Within PET-MAD-S 1.6 (machine-learned potential), BaGaSiF (P4/nmm) (remark: without LO-TO splitting) is found to have an ω_max(Γ) of 315 cm⁻¹.

Within r2SCAN+rVV10, Fe₃PbTe₂ (P6₃/mmc) (remark: without LO-TO splitting) is found to have an ω_max(Γ) of 243 cm⁻¹.

Cr₄Fe (I4/m) was studied in MACE-MPA-0 (machine-learned potential) (remark: without LO-TO splitting), where its ω_max(Γ) equals 277 cm⁻¹.

Within PBEsol, Al₃As₂Sb (P3̄m1) (remark: without LO-TO splitting) is found to have an ω_max(Γ) of 312 cm⁻¹.

cesium hexafluorostannate (Fm3̄m) was studied in r2SCAN (remark: without LO-TO splitting), where its ω_max(Γ) equals 559 cm⁻¹.

Within r2SCAN, K₄IrS₄ (C2/m) (remark: not the ground state; without LO-TO splitting) is found to have an ω_max(Γ) of 380 cm⁻¹.

Within MACE-MPA-0 (machine-learned potential), Ca4CoSe5 (R-3m) (remark: without LO-TO splitting) is found to have an ω_max(Γ) of 258 cm⁻¹.

SnGaBO₄ (Pnma) was studied in MACE-MPA-0 (machine-learned potential) (remark: without LO-TO splitting), where its ω_max(Γ) equals 1229 cm⁻¹.